Simulation summary

Sr₄Mg₂In₆Al₇Cd (space group C2, no. 5), dopants close together by OFR2 => mean density of states in a window of roughly ±0.4 eV centred on E_F 0.281 states/eV per atom
Ca₂Pt₆Si₃ (space group P31m, no. 157), point defect Si_{Pt}⁰ (10-fold site), supercell size: 33 atoms by OFR2 => mean density of states in a window of roughly ±0.4 eV centred on E_F 0.423 states/eV per atom
Sc3GeN2 (space group P63/mmc), As substituting for N, 1 in 12 by r²SCAN => mean density of states in a window of roughly ±0.4 eV centred on E_F 0.203 states/eV per atom
In2Al2N3Sb (space group Pm), O substituting for N (site 3 of 6), 1 in 12 by HSE06 => mean density of states in a window of roughly ±0.4 eV centred on E_F 0.093 states/eV per atom
Zr₃RhGa₅ (space group P31m, no. 157) by HISS => mean density of states in a window of roughly ±0.4 eV centred on E_F 0.291 states/eV per atom
Cu₁₁Ga₃ (space group Pm, no. 6), point defect Va_{Ga}⁰ (site 2 of 2), supercell size: 28 atoms by PBEsol => mean density of states in a window of roughly ±0.4 eV centred on E_F 0.304 states/eV per atom
HfTiPd2Ge4 (space group P4mm) by HSE06 => mean density of states in a window of roughly ±0.4 eV centred on E_F 0.437 states/eV per atom
Co₂AlGe (space group Fm3̄m, no. 225), point defect Ge_{Al}⁰, supercell size: 32 atoms by HSE06 => mean density of states in a window of roughly ±0.4 eV centred on E_F 0.211 states/eV per atom, spin polarization near E_F 7.02 %, net spin magnetisation per cell 13.09 μ_B, highest spin moment of any atom 1.038 μ_B